Calculated properties

When Nb at the Ti position in rhombohedral barium titanium oxide (R3m) is calculated with DD-RSH-CAM (remark: a further charge may be stable; this method missed its lab check), the highest stable charge is 1 e and the lowest stable charge is 0.00 e.
When the Mo interstitial in Al8SbAs7 (F-43m) (atomically ordered alloy) is calculated with r²SCAN with HSE06 band edges (remark: a lower state may be missing; a further charge may be stable; a charge may not be stable), the highest stable charge is 2 e.
We ran hybrid DFT (HSE06) on Cu on Ge's site in Ge4SeS3 (P-1) (an ordered alloy, on the 2i site with 2 S + 1 Se neighbours at a mean 2.48 Å) (remark: this method missed its lab check) and found that its highest stable charge is 0.00 e.
We ran hybrid DFT (HSE06) on Te at the P position in zinc-blende aluminium phosphide (remark: a further charge may be stable; this method missed its lab check) and found that its highest stable charge is 1 e and its lowest stable charge is 0.00 e.